Calculated properties

Ru(0001) (clean surface), bis(ethylcyclopentadienyl)ruthenium adsorbed on a full inhibitor layer of (dimethylamino)dimethyl(octyl)silane (bound by SiMe2(nOct)(NMe2) → SiC12H28N* + ½ H2; 1.9 per nm²), less one molecule per cell,, 1.57 nm² surface unit cell by optB88-vdW//r2SCAN+rVV10 (remark: not checked against measurements; the reference layer relaxed to a lower form) → molecular adsorption energy (negative if bound) -1.28 eV
amorphous HfO2 with 6.7 OH per nm², reaction O-H* + HfCp(NMe2)3 → O-Hf(C5H5)(NMe2)2* + HNMe2 (HfCp(NMe2)3 = (cyclopentadienyl)tris(dimethylamido)hafnium) at a full inhibitor layer of acetic acid (bound by AcOH + OH* → C2H3O2* + H2O; 6.7 per nm²), less one molecule per cell,, 1.19 nm² cell, gas at 10 Pa by transition-state theory on optB88-vdW//r2SCAN+rVV10 (remark: not checked against measurements; a surface atom is drawn up, over an unknown barrier; from a constrained structure, not a true saddle; one patch of a glass that a learned potential made; the inhibitors move aside, over an unknown barrier; the top may be a constrained point on the way into the layer; with estimated vibrations) → Arrhenius activation energy of the reaction from the adsorbed state (250 °C) 1.99 eV, log10 of the rate constant of the reaction from the adsorbed state in s⁻¹ (250 °C) -11.0, log10 of the reaction probability per collision (250 °C) -21.5